Simulation summary

According to DD-RSH-CAM, substitutional scandium on the molybdenum site (ScMo) in 2H-MoSe$_2$ has a shortest Sc–Se bond length, q = -3 of 2.59 Å and a magnitude of the Sc displacement from its lattice site for defect charge -3 of 0.01 Å. According to r2SCAN, Sc on Zn's site in MgZn3Se4 (space group P-43m) (an ordered alloy) has a shortest Sc–Se bond length, q = 0 of 2.63 Å and a magnitude of the Sc displacement from its lattice site for defect charge 0 of 0.02 Å.